Simulation summary

At the r²SCAN+U level, PuRbCs<sub>2</sub>Br<sub>6</sub> (space group P2<sub>1</sub>/c) shows an electrons per atom (filled shells, Cs 5p) of 6.0, a band centre from the valence band top (filled shells, Cs 5p) of -7.51 eV, an electrons per atom (filled shells, Rb 4p) of 6.0, a band centre from the valence band top (filled shells, Rb 4p) of -10.03 eV, an electrons per atom (filled shells, Pu 6d) of 1.9 and an electrons per atom (filled shells, Pu 5f) of 5.2.

At the r²SCAN level, Sn<sub>3</sub>Sc<sub>2</sub>Y<sub>3</sub> (space group P6<sub>3</sub>/mcm) shows a field gradient Vzz (Y) of -2.79 ×10²¹ V/m², a field gradient's asymmetry (Y) of 0.35, a field gradient Vzz (Sc) of -0.84 ×10²¹ V/m², a field gradient's asymmetry (Sc) of 0.00, a quadrupole coupling size (Sc) of 4.47 MHz and a highest NQR line (Sc) of 0.958 MHz.

At the r²SCAN+rVV10 level, BiY<sub>2</sub>Tl<sub>3</sub>S<sub>6</sub> (space group C2/m) shows an electron density of states mass of 0.47 m_e, an effective density of conduction states at 300 K of 8e+18 per cm³, a distance to the next conduction band of 0.94 eV, a hole mass of 0.45 m_e, a hole density of states mass of 0.47 m_e and an effective density of valence states at 300 K of 8.2e+18 per cm³.

At the r²SCAN level, Cu5Sn2S7 (space group Cc) shows a mean Bader charge (Cu) of 0.57 e, a mean Bader charge (Sn) of 1.50 e and a mean Bader charge (S) of -0.84 e.